## CdNiF<sub>5</sub> [C2/c]
HSE06 hybrid DFT results
calculated least direct gap: 3.18 eV
density: 4.79 g/cm³

## LiFeS<sub>2</sub> [I-42d]
r2SCAN meta-GGA results
calculated least direct gap: 1.56 eV

## BaPbAu2Cl4F2 [Cmm2]
HSE06 hybrid DFT results
calculated least direct gap: 3.08 eV

## Rb<sub>2</sub>Li<sub>3</sub>GaO<sub>4</sub> [Ibam]
HSE06 hybrid DFT results
calculated least direct gap: 5.45 eV

## RbGeIO<sub>6</sub> [P312]
HSE06 hybrid DFT results
calculated least direct gap: 4.87 eV
density: 4.47 g/cm³
energy above competing phases: 16 meV/atom

## ZnTa<sub>4</sub>Te<sub>4</sub>S<sub>4</sub> [F-43m], no spin
GGA-PBE results
calculated least direct gap: 0.80 eV

## CsCaThF<sub>7</sub> [Amm2]
HSE06 hybrid DFT results
calculated least direct gap: 7.87 eV
density: 4.51 g/cm³
energy above competing phases: 54 meV/atom

## CsYMgF<sub>6</sub> [F-43m]
HSE06 hybrid DFT results
calculated least direct gap: 9.40 eV
density: 3.91 g/cm³